reaction Ru(dmbd)(CO)3* + O* → Ru(dmbd)(CO)2* + CO2* on Ru(10-15) precovered with 5.9 O per nm², 1.69 nm² cell, dmbd: 2,3-dimethylbutadiene by harmonic transition-state theory on optB88-vdW//rev-vdW-DF2 (remark: the same calculation in rev-vdW-DF2 missed its lab check on clean surfaces' barriers; the layer rearranges into a higher form than its reference, and a lower one may exist; the search may have missed a lower arrangement of the layer; may be too fast, as any rise to the separated fragments isn't counted) → log10 of the site-normalized forward rate constant in s⁻¹ at unit coverages, 200 °C 0.8, log10 of the site-normalized forward rate constant in s⁻¹ at unit coverages, 300 °C 2.9, log10 of the site-normalized forward rate constant in s⁻¹ at unit coverages, 400 °C 4.4